DFT results

- Al4ScBN6 (space group P3m1): AM05 volume 10 Å³ per atom
- Sb3Ga3N4As2 (space group P3m1): DFT-PBEsol density of states within about 0.4 eV of the Fermi level 0.297 states/eV per atom